Simulation summary

- Y₃RhPd₂In₂Sn (No. 8), neutral tin-on-indium antisite, simulation box of 27 atoms: r2SCAN average outward displacement of the defect's nearest neighbors -0.063 Å, maximum host-atom displacement Δr_max 0.164 Å
- La₂Rh₃Ge (No. 166), neutral germanium monovacancy, simulation box of 24 atoms: r2SCAN average outward displacement of the defect's nearest neighbors 0.036 Å, maximum host-atom displacement Δr_max 0.105 Å
- Sc₂ZnSnN₄ (No. 6), neutral tin-on-scandium antisite (site 2 of 2), simulation box of 32 atoms: r2SCAN average outward displacement of the defect's nearest neighbors -0.017 Å, maximum host-atom displacement Δr_max 0.057 Å
- Cu7P (Fm-3m), neutral Cu-on-P antisite, 32-atom cell: r2SCAN average outward displacement of the defect's nearest neighbors 0.006 Å, maximum host-atom displacement Δr_max 0.006 Å
- InAlAsSb (No. 160), neutral indium monovacancy (next to 1 As and 3 Sb), simulation box of 32 atoms: r2SCAN average outward displacement of the defect's nearest neighbors -0.417 Å, maximum host-atom displacement Δr_max 0.473 Å
- ScPd₅Sb (No. 123), neutral palladium monovacancy (12-fold site), simulation box of 28 atoms: r2SCAN average outward displacement of the defect's nearest neighbors -0.026 Å, maximum host-atom displacement Δr_max 0.032 Å
- KNa₂PO₃S (No. 8), neutral sulfur monovacancy, simulation box of 32 atoms: r2SCAN average outward displacement of the defect's nearest neighbors -0.241 Å, maximum host-atom displacement Δr_max 0.256 Å
- Ca₂Rh₃As (No. 166), neutral arsenic-on-rhodium antisite, simulation box of 24 atoms: r2SCAN average outward displacement of the defect's nearest neighbors 0.030 Å, maximum host-atom displacement Δr_max 0.161 Å
- Pd₇Al (No. 225), neutral palladium monovacancy (next to 12 Pd), simulation box of 32 atoms: r2SCAN average outward displacement of the defect's nearest neighbors -0.042 Å, maximum host-atom displacement Δr_max 0.042 Å
- Hf₂SnS₃Se₃ (No. 156), neutral selenium-on-sulfur antisite (site 1 of 3), simulation box of 63 atoms: r²SCAN+D3(BJ) average outward displacement of the defect's nearest neighbors 0.032 Å, maximum host-atom displacement Δr_max 0.032 Å
- Ti₂CuAl (No. 156), neutral titanium monovacancy (site 4 of 4), simulation box of 32 atoms: r2SCAN average outward displacement of the defect's nearest neighbors -0.095 Å, maximum host-atom displacement Δr_max 0.623 Å
- alpha-Li₇VN₄, neutral lithium monovacancy (next to 4 Li, 4 N and 2 V), simulation box of 48 atoms: r2SCAN average outward displacement of the defect's nearest neighbors -0.050 Å, maximum host-atom displacement Δr_max 0.200 Å